| Crystal | Symmetry | System | Method | Remark | Formation energy [eV] |
|---|---|---|---|---|---|
| tetragonal ordered Sn₀.₅Ge₀.₅O | P4/nmm | neutral native Ge interstitial, relative to the pure elements, supercell of 32 atoms | HSE06 | doubtful: it includes the strain energy of another functional's geometry | 4.1 |
| tetragonal NbTi₂Ge₂ | P4/mbm | neutral Ge vacancy, relative to the pure elements, supercell of 40 atoms | r2SCAN | - | 3.2 |
| trigonal ordered Sn₀.₅Si₂.₅Ge₂C | P3m1 | neutral Ge vacancy (site 2 of 4), relative to the pure elements, supercell of 36 atoms | HSE06 | doubtful: it includes the strain energy of another functional's geometry | 3.0 |
| monoclinic ordered PtS₀.₅Se₀.₇₅Te₀.₇₅ | Pm | neutral Se vacancy (site 1 of 3), relative to the pure elements, supercell of 24 atoms | PBEsol | - | 1.7 |
| Rh3S8 | R-3 | neutral S interstitial, 33-atom cell, Rh-rich | r2SCAN | - | 4.0 |
| tetragonal ZnSrSb₂ | P4/nmm | neutral Sb on the Zn site, relative to the pure elements, supercell of 32 atoms | HSE06 | doubtful: it includes the strain energy of another functional's geometry | 2.5 |
| monoclinic Nb₃Ta₃AsP₅ | Cm | neutral Ta vacancy (site 1 of 3), relative to the pure elements, supercell of 36 atoms | r2SCAN | - | 4.0 |
| monoclinic ordered Sc₀.₁₂₅In₀.₇₅Ga₀.₁₂₅N | C2/m | neutral In vacancy (site 1 of 3), relative to the pure elements, supercell of 32 atoms | PBEsol | - | 4.5 |
| La5YAs6 | C2/m | neutral Y interstitial, 36-atom cell, from the pure elements | r2SCAN | - | 2.4 |
| trigonal FeOsBaO₆ | P312 | neutral native Fe interstitial, relative to the pure elements, supercell of 27 atoms | r2SCAN+rVV10 | doubtful: it includes the strain energy of another functional's geometry | -0.9 |
| CaScCuS2Te | Cmcm | neutral Sc vacancy, 36-atom cell, from the pure elements | GAM | doubtful: it includes the strain energy of another functional's geometry | 3.5 |
| Cd8S7Se | P3m1 | neutral Se-on-S antisite (site 1 of 7), 48-atom cell, from the pure elements | PBEsol+D3(BJ) | doubtful: it includes the strain energy of another functional's geometry | 0.5 |
| orthorhombic ordered Cs₀.₅Na₀.₅C | Pbcm | neutral H in an interstitial position, relative to the pure elements, supercell of 32 atoms | SevenNet-0 (machine-learned potential) | - | -0.7 |
| hexagonal Zn₂Sr₂Sb₂O | P6₃/mmc | neutral Sr on the Zn site, relative to the pure elements, supercell of 42 atoms | LDA | doubtful: it includes the strain energy of another functional's geometry | -0.4 |
| tetragonal AlYO₂S | P4mm | neutral O vacancy, relative to the pure elements, supercell of 40 atoms | r2SCAN | - | 6.6 |
| tetragonal ordered BaCu₂Sn₀.₅Ge₁.₅ | P-4m2 | neutral Ba vacancy, relative to the pure elements, supercell of 30 atoms | PET-OMat-S (machine-learned potential) | - | 3.2 |